Calculated properties

[hybrid DFT (HSE06)] HfO2/SiO2 bilayer on (001)-oriented Si0.5Ge0.5 epitaxially strained to the Si lattice, added O atom (bonded to 1 H at 0.96 Å and 1 Si at 1.64 Å with an angle of 118°; 0.3 Å into the amorphous SiO2 from the Si0.5Ge0.5/SiO2 interface at the channel's upper face) at a Si dangling bond (backed by one Ge, one O and one Si) with added OH (charge 0; 0.2 Å into the amorphous SiO2 from the Si0.5Ge0.5/SiO2 interface at the channel's upper face) in a stack (remark: one small model of the interface; the alloy is an ordered stand-in): ground-state intrinsic atomic orbital charge q_IAO of O = -0.82 e
[TASK on r2SCAN+rVV10 geometries] Pca2_1 Hf0.5Zr0.5O2(001) ferroelectric capacitor with RuAl(110) top and bottom electrodes in short circuit, 10-cation-layer film, cation-ordered, RuAl electrodes (CsCl structure) strained to the film's lattice, monodomain, sharp interfaces, polarization referenced to the cubic fluorite phase (remark: not checked against measurements): out-of-plane internal field E_int in the film (positive if parallel to the polarization) = 0.2 MV/cm
[optB88-vdW//rev-vdW-DF2] dissociation of Ni(cyclo[C(CHCH3)CHCHCHCH])* into Ni* and cyclo[C(CHCH3)CHCHCHCH]* on the Al-terminated Ni2Al3(10-11) surface (remark: this method puts whole depositions too far uphill): reaction energy with each species adsorbed separately = 0.52 eV
[rev-vdW-DF2] HfH(NH) adsorbed on the Hf/N-terminated HfN(100) surface (remark: this method missed its lab check): ΔEf (vs. Hf(s), NH3(g), H2(g)) = -1.12 eV
[PBEsol on r2SCAN geometries] one extra Ir atom in carbon-doped silicon oxide (SiCOH) with a 1:3 methyl-to-Si ratio, average of the lowest-energy sites of the cells (remark: not checked against measurements; the glass is a bond-switching model; inside a band): E(2+/+) - E_VBM = -0.68 eV
[collision-limit rate theory on ωB97M-V//ωB97X-D3(BJ)] the gas-phase ligand exchange HfH2I2 + BH3 → HfH3I + BH2I (remark: not checked against measurements; no saddle was found, and the real rate may be far lower; one step's saddle wasn't found in DFT; the pair may be trapped as a complex): upper limit to log₁₀ k at 100 °C (high-pressure limit, k in cm³ molecule⁻¹ s⁻¹) = -26.5, upper limit to log₁₀ k at 200 °C (high-pressure limit, k in cm³ molecule⁻¹ s⁻¹) = -22.7, upper limit to log₁₀ k at 300 °C (high-pressure limit, k in cm³ molecule⁻¹ s⁻¹) = -20.2, upper limit to log₁₀ k at 400 °C (high-pressure limit, k in cm³ molecule⁻¹ s⁻¹) = -18.4
[r2SCAN on HSE06 geometries] ordered Hf0.5Zr0.5O2 (space group No. 7), complex formed by a substitutional Al impurity at the Zr site and a substitutional Y impurity at the Zr site, polar orthorhombic phase, Hf and Zr in alternate (001) planes, charge -1, spin 1/2, about C1 symmetry, nucleus: O with 1 Al at 2.00 Å, 1 Zr at 2.06 Å and 1 Hf at 2.17 Å, 2.3 Å from the atom with the most spin (remark: this charge is never the stable one; in a test radical the isotropic part was over 25% off the all-electron value): isotropic ¹⁷O HFCC = -58.0 MHz, anisotropic ¹⁷O hyperfine coupling constant b (A∥ = a + 2b) = -41.4 MHz
[DFT (r2SCAN)] 4H-SiC (space group P63mc), Be on Si's site next to interstitial F, 4H polytype, charge -1, C1 symmetry, local vibrational mode: the highest of 5, mainly a stretch of C-F (remark: may lie within the host's longitudinal optical band): change in harmonic vibrational frequency when carbon-13 replaces one carbon-12 atom 1.45 Å from the defect's fluorine = -8.4 cm^-1
[r2SCAN+rVV10] Al/H co-substituted polar orthorhombic ZrO2, Al at 6.25% of the cation sublattice and H at 3.12% of the anion sublattice, at zero stress, single quasirandom Zr30Al2O62H2 supercell without domain walls, tensor axes: 1 long axis, 3 along P (P = 0 in fluorite) (remark: not checked against measurements): C44 = 86 GPa, C55 = 74 GPa, C66 = 113 GPa
[r2SCAN with semicore states] amorphous InZnO_x (In/Zn = 1/2), Zn atom (bonded to 4 O at 1.92 to 2.04 Å) (the higher in coupling of 2 such), non-defective cell, melt-quench realization 7 (remark: such values missed their lab check; a learned potential made the glass): QCC C_Q for Zn-67 = 15.3 MHz
[DFT-PBEsol] hexagonal boron nitride, complex formed by a substitutional O impurity at the N site and a B vacancy defect, at the experimental lattice constants, -1 charge state, C_2v symmetry: average O–B bond length over 2 bonds to the defect O = 1.372 angstrom
[r2SCAN+rVV10] adsorbate-free Si(100) with tilted dimers in a p(2×2) arrangement, band of the torsion of CH3 bonded to N (mixed with the motion of the slab's own bonds; 3 modes per cell) at the reacting site after the step HfCp(NMe2)3 → Hf(C5H5)(NMe2)2* + NMe2*, computational cell 1.2 nm² in area (remark: not checked against measurements; the product may have lower forms; less sure, as it couples to atoms that were held): IR intensity per cell with the field normal to the surface = 1.0 km/mol
[a mean-field microkinetic model on r2SCAN+rVV10//rev-vdW-DF2 (worse than guessing on published processes)] HfI4/Si3H8 thermal ALD process for HfSi on Si-terminated HfSi(210) (b < c < a setting), doses: 10 Pa for 2 s then 100 Pa for 10 s, with 5 s purges (remark: this model missed its lab check; some by-products' volatility is assumed; no growth of HfSi; that may be false, as this functional puts deposition too far uphill): net Hf atom uptake per ALD cycle at 400 °C = 0.00 atoms/nm², net Si atom uptake per ALD cycle at 400 °C = 0.00 atoms/nm²
[r2SCAN+rVV10 on rescaled r2SCAN geometries] Ni3Si (space group Pm-3m), He trapped at a vacancy of Ni, He next to 8 Ni and 4 Si, including the vacancy's formation, He taken from He gas, removed Ni referred to the pure element (remark: not checked against measurements): E_sol (no ZPE) = 3.81 eV, solution energy including r2SCAN zero-point energy = 3.91 eV
[hybrid DFT (HSE06)] wurtzite gallium nitride (space group No. 186), complex formed by a substitutional Mn impurity at the Ga site and a N vacancy defect, charge 0, spin 5/2, about Cs symmetry, nucleus: Ga with 4 N at 1.92 to 1.96 Å, 3.18 Å from the atom with the most spin, mean of 2 alike (remark: the isotropic part lacks core polarization): ⁶⁹Ga principal hyperfine coupling constant (smallest in magnitude) = 7.79 MHz, ⁶⁹Ga A-tensor eigenvalue of intermediate magnitude = 8.40 MHz, largest-magnitude principal value of the ⁶⁹Ga hyperfine tensor = 10.2 MHz
[LAK on r2SCAN geometries] non-crystalline In–Ga–Zn oxide with [In]:[Ga]:[Zn] = 1:2:1, Zn atom (bonded to 4 O; 3.88 Å from the defect) at an O vacancy (charge 0; the missing O was bonded to 2 Ga and 2 Zn; nearest metals Ga at 1.3 Å, Zn at 1.8 Å, Zn at 2.0 Å, Ga at 2.4 Å and Ga at 3.2 Å) (remark: such values missed their lab check; a learned potential made the glass; includes a lasting rearrangement of the glass): QCC C_Q for Zn-67 = 39.1 MHz
[HSE06 on r2SCAN geometries] amorphous In-Ga-Zn oxide (In:Ga:Zn = 2:1:2), O atom (bonded to 1 In and 2 Zn; 3.09 Å from the defect) at interstitial H (charge -1; as a hydroxyl; nearest metals Zn at 2.5 Å, In at 2.7 Å, In at 2.8 Å, In at 3.0 Å and Zn at 3.1 Å) (remark: such values missed their lab check; a learned potential made the glass; metals trap two of the electrons, and in HSE06 such forms are almost never as stable as charge +1; includes a lasting rearrangement of the glass): C_Q(¹⁷O) = 5.73 MHz
[detailed balance with unit sticking on r2SCAN+rVV10//rev-vdW-DF2] C2H6 adsorbed on Sc/Si-terminated ScSi(010) (axes c < a < b) (remark: the same calculation in rev-vdW-DF2 missed its lab check on binding energies): log10 k_des (s⁻¹) at 200 °C = 10.7, log10 k_des (s⁻¹) at 300 °C = 11.3, log10 k_des (s⁻¹) at 400 °C = 11.6
[DD-RSH-CAM] rutile magnesium fluoride, substitutional Er impurity at the Mg site (remark: a lower state may be missing; the host's gap may be too wide; this method missed its lab check; 4f levels left out): E(+/0) - E_VBM = 12.27 eV, donor ionization energy (+/0) = 1.95 eV, acceptor ionization energy (0/-) = 13.04 eV, E_CBM - E(0/-) = 1.18 eV
[optB88-vdW//rev-vdW-DF2] reaction Co(tmeda)(C2H4)Cl* → Co(tmeda)Cl* + C2H4* on Co(0001), tmeda: tetramethylethylenediamine (remark: this method puts whole depositions too far uphill; a bond is so stretched that an adsorbate may be little more than its pieces; a pose with a barely broken bond is lower): reaction energy with each species adsorbed separately = -0.61 eV
[HSE06 on r2SCAN geometries] non-crystalline In–Ga–Zn oxide with [In]:[Ga]:[Zn] = 2:1:1, Zn atom (bonded to 4 O; 3.47 Å from the defect) at an O vacancy holding one H (charge -1; as H on metal; the missing O was bonded to 1 In, 1 Ga and 1 Zn; nearest metals Ga at 1.5 Å, In at 1.9 Å, Zn at 2.4 Å, Ga at 3.4 Å and Ga at 3.6 Å) (remark: such values missed their lab check; a learned potential made the glass; it may ionize in a larger cell; metals trap two of the electrons, and in HSE06 such forms are almost never as stable as charge +1): QCC C_Q for Zn-67 = -32.9 MHz
[DFT (r2SCAN)] amorphous In-Ga-Zn oxide (In:Ga:Zn = 5:1:6), 16 O atoms (those within 4 Å of the defect) at an O vacancy holding one H (charge -1; as H on metal; the missing O was bonded to 2 In and 2 Zn; nearest metals Zn at 1.8 Å, In at 1.9 Å, In at 1.9 Å, Zn at 2.5 Å and Zn at 3.1 Å) (remark: not checked against measurements; a learned potential made the glass; the structure isn't a minimum in HSE06; metals trap two of the electrons, and in HSE06 such forms are almost never as stable as charge +1; without the cell's charged background, about 0.2 eV higher per unit of positive charge): initial-state ⟨EB(defect) − EB(no defect)⟩ for the O 1s level of the same atoms = 0.04 eV
[r2SCAN on rescaled RPBE geometries] nickel (Ni) (space group No. 225), one sulfur atom captured by a single vacancy, ferromagnetic, equilibrium vacancy concentration, p(S2) = 1 bar, assuming no compound formation (remark: not checked against measurements; this functional tends to overestimate metals' moments): log10 of the equilibrium concentration of dissolved S in atoms per host atom at 100 °C = -3.2, log10 of the equilibrium concentration of dissolved S in atoms per host atom at 400 °C = -3.0, log10 of the equilibrium concentration of dissolved S in atoms per host atom at 800 °C = -2.9
[r2SCAN on HSE06 geometries] α-alumina (space group No. 167), Ta interstitial, charge -1, spin 1, about C1 symmetry, nucleus: Al with 6 O at 1.82 to 1.98 Å, 5.03 Å from the atom with the most spin (remark: this charge is never the stable one; the ground state is unsure): ²⁷Al nuclear quadrupole coupling constant (NQCC) = -4.01 MHz, net spin within the atom's Voronoi cell = 0.005 electrons
[rev-vdW-DF2] pyridine adsorbed on bare TiC(100), coverage 0.82 per nm², intact: shortest adsorbate–surface N–Ti distance = 2.35 angstrom
[r2SCAN molecular dynamics] reconstructed amorphous SiO2 with free OH after addition of HF at 0.7 per nm², recoil ejection of F from the surface, outermost F atom with 1 F-Si bond to the surface, recoil along the outward surface normal, 1.45 nm² cell, 0 K (remark: not checked against measurements; a learned potential made the glass): estimated final outward KE of ejected F following a recoil of 8.694 eV = 0.56 eV, estimated final outward KE of ejected F following a recoil of 10.2 eV = 2.49 eV
[DFT-PBEsol] rock salt AlN with Mg on 37.5% of the cation sites and W on 12.5% of the cation sites, stress-free, one quasi-random Al24Mg18W6N48 cell (remark: the same calculation in r2SCAN+rVV10 missed its lab check): total energy difference with respect to the wurtzite phase = -84.9 meV per formula unit
[B3LYP-D4/C-PCM] Si(OH)3-OSi(OH)2F + H2O (aq), TS3 of Si-O cleavage, SiO2 cluster model, 3 further explicit waters, in pure water, associative path; at this point: Si-O breaks and H transfer: Si–O distance to the leaving group = 1.944 angstrom, imaginary-mode frequency νi (magnitude) = 523 cm^-1
[r2SCAN ΔSCF on r2SCAN+rVV10 geometries] bare β-Si3N4(0001), N atom (bonded to 2 C and Hf, and to Si of the surface; one of 2 alike) of intact adsorbed HfCp(NMe2)3, coverage 0.67 per nm² (remark: not checked against measurements; the surface is metastable, as it has a lower form; partly dissociated, with a bond stretched by over 18%; at best metastable, as a reacted form is lower): core-level N 1s binding-energy shift relative to N bonded to 2 C and Hf in gaseous HfCp(NMe2)3, a mean over 3 such atoms = 1.89 eV, initial-state term of the N 1s BE shift, ref. N bonded to 2 C and Hf in gaseous HfCp(NMe2)3 (average of 3 such atoms) = 2.84 eV, ΔBE_FS(N 1s) vs. N bonded to 2 C and Hf in gas-phase CpHf(NMe2)3, averaged over 3 such atoms = -0.95 eV
[PBEsol + defect scattering theory] ditantalum silicide (Ta2Si) (space group No. 140), complex formed by an O interstitial and a Ta vacancy defect (remark: not checked against measurements; spin-orbit coupling would change it): isotropic average of the dilute-limit defect resistivity per at.% = 73.0 μΩ cm per at.%
[ωB97M-V//ωB97X-D3(BJ)] vapor-phase oxidative addition (OA) step Ru(CH2CHCH2)2 + NH3 → RuH(CH2CHCH2)2(NH2): Eckart transmission coefficient for the highest-energy transition state at 100 °C = 2.1, Eckart transmission coefficient for the highest-energy transition state at 200 °C = 1.6, Eckart transmission coefficient for the highest-energy transition state at 300 °C = 1.4, Eckart transmission coefficient for the highest-energy transition state at 400 °C = 1.3
[DFT (r2SCAN)] Cu (space group Fm-3m), ordered alloy with Se on 1 of 16 Cu sites, neutral Cu15Se cell of symmetry Im-3m, in tension along [110], other stresses relaxed: transverse strain along [001] at 1% tensile strain = -0.9 %, transverse strain along [001] at 2.5% tensile strain = -2.1 %, transverse strain along [001] at 5% tensile strain = -4.5 %, transverse strain along [001] at 6.2% tensile strain = -5.7 %, transverse strain along [001] at 7.5% tensile strain = -7.0 %, transverse strain along [001] at 8.2% tensile strain = -7.7 %